When the (Ta_Hf + Sr_Hf) complex in polar orthorhombic HfO2 in Pca2_1, orthorhombic (charge 0, spin 1/2, about C1 symmetry, nucleus: Hf with 7 O at 2.03 to 2.27 Å, 4.0 Å from the atom with the most spin) is calculated with r²SCAN on HSE06 geometries (remark: this charge is never the stable one; the electron may be partly the host's own), the ∫(ρ↑ − ρ↓) dV over the atom's Voronoi cell is 0.008 electrons.